Calculated properties

r2SCAN+rVV10 gives CuPS$_4$ [C2/c] a calculated electronic band gap of 0.96 eV.

r2SCAN gives Hf$_4$Ir$_3$Pd [Pm] a G of 47.3 GPa, a Young's modulus of elasticity of 130 GPa, a transverse contraction ratio of 0.38, a crystal density of 16 g/cm3, a bulk modulus B of 169 GPa and an A^U of 1.5.